Simulation summary

- TiSn₃S₅Se₃ (P1, #1): rVV10 density of states within about 0.4 eV of the Fermi level 0.321 states/eV per atom
- Y2AgZn4Al3 (C222), Cd substituting for Zn (site 2 of 3), 1 in 12: BEEF-vdW (remark: doubtful: it includes the strain energy of another functional's geometry) substitution energy 0.50 eV
- Pd6CuGa5 (P2/m), (001) surface, 6.1 Å film: PET-MAD-S 1.6 (machine-learned potential) surface energy 1.25 J/m²
- AgCu (R3̄m, #166), Ir-on-Cu substitution, sublattice concentration 1/16: r2SCAN lattice constant a 2.770 Å, lattice constant c 13.22 Å, mean distance from the doped site to its 12 nearest neighbours 2.745 Å, change in volume per atom 0.299 %